Computed values

When MnCo5Al4 (space group R-3m, rhombohedral) is calculated with r2SCAN, the ΔEf is -0.46 eV per atom.
When Pt2NiGe (space group Fmmm, orthorhombic) is calculated with r2SCAN, the ΔEf is -0.32 eV per atom.